Computed values

AgZnF5 (P-1) by r²SCAN -> electronic dielectric constant 5.92, ε_ion 3.80, refr. index 2.43, optical birefringence 0.898, reflectivity below the band gap 0.174, electronic polarizability αe 14.1 Å³ per formula unit
Zn₂Si₂SbAs₃ (C2, No. 5) by HSE -> electronic dielectric constant 11.1, refr. index 3.34, optical birefringence 0.087, reflectivity below the band gap 0.290, electronic polarizability αe 33.7 Å³ per formula unit
LaPS₄ (P2₁/m, No. 11) by HSE -> electronic dielectric constant 4.73, refr. index 2.17, optical birefringence 0.271, reflectivity below the band gap 0.137, electronic polarizability αe 19.9 Å³ per formula unit
HfI4 (C2/c) by r2SCAN and r2SCAN+rVV10 -> electronic dielectric constant 4.76, ε_ion 2.20, refr. index 2.18, optical birefringence 0.124, reflectivity below the band gap 0.138, electronic polarizability αe 26.8 Å³ per formula unit